Within ωB97M-V/SMD//B3LYP-D4 with no outer waters, aqueous [Zn(C2H8N2)(H2O)4]²⁺ (octahedral, singlet, ligand bound by 2 amine N; ligand, in any protonation state: ethylenediamine) is found to have a lowest Wiberg bond order from Zn to the ligand's amine N of 0.15, a highest Wiberg bond order from Zn to the ligand's amine N of 0.16, a lowest Zn–OH2 Wiberg bond index of 0.09 and a largest Wiberg index between zinc and any aqua ligand of 0.10.